With RPBE, we obtain for diffusion of the interstitial B along the (112)[1-10] symmetric tilt grain boundary in C11b WSi2 (remark: not checked against measurements; a path might leave an antisite behind) a migration activation energy E_a,m parallel to [1-10] of 2.51 eV, a migration activation energy E_a,m parallel to [11-1] of 2.01 eV, a minimum migration barrier over directions, relative to the bulk value of 0.62 eV and a migration barrier in the easiest direction minus the bulk's, plus the segregation energy of -1.26 eV.